DFT results

## MgLa2CoC (space group P4/mmm), P substituting for C, 1 in 6
HISS results
electronic DOS in a window of about ±0.4 eV centered on the Fermi energy: 0.527 states/eV per atom

## AgAlTeSe (space group I212121)
r2SCAN results
electron effective mass m*: 0.15 m0

## AgCuF3 (space group Pnma)
SevenNet-l3i5 (machine-learned potential) results
remark: without LO-TO splitting
highest phonon wavenumber at q = 0 (without LO–TO splitting): 326 cm⁻¹

## Mg5Y3 (space group Cmmm)
r2SCAN results
electronic DOS in a window of about ±0.4 eV centered on the Fermi energy: 0.765 states/eV per atom

## Sc5GaTe4 (space group I4/m), neutral missing tellurium atom (VTe), 30 atoms/cell
HSE06 results
electronic DOS in a window of about ±0.4 eV centered on the Fermi energy: 0.423 states/eV per atom

## Sr2Cu4InGe3 (space group P-4m2), neutral missing germanium atom (VGe) (4-fold site), 30-atom supercell, referenced to the pure elements
PBEsol results
remark: doubtful
formation energy E_f: 1.5 eV

## La8Ni6CO15 (space group C2/m)
r2SCAN results
electronic DOS in a window of about ±0.4 eV centered on the Fermi energy: 0.113 states/eV per atom
spin polarization near the Fermi level: -5.67 %
largest on-site spin moment: 0.917 Bohr magnetons

## BaSrMg12Zn8 (space group P-6m2)
HSEsol results
enthalpy of mixing ΔH_mix from the P-6m2 end members BaMg6Zn4 and SrMg6Zn4: -0.477 meV per atom

## MnAu2Ga (110) surface (space group Fm-3m), thickness t = 4.5 Å
PBEsol results
work function: 4.7 eV

## SrPtGe3 (space group I4mm)
rVV10 results
electronic DOS in a window of about ±0.2 eV centered on the Fermi energy: 0.332 states/eV per atom

## Pt3Se4 (space group I41/amd), copper atom occupying a platinum lattice site (CuPt) (6-fold site), substituted fraction x = 1/12
PBEsol results
lattice parameter a: 7.374 Å
c: 10.47 Å
mean distance between the dopant and its 6 nearest neighbours: 2.480 Å
relative change in volume per atom: -0.704 %

## In8Te3Se4S (space group Pm)
rVV10 results
theoretical energy gap between occupied and unoccupied states: 0.000 eV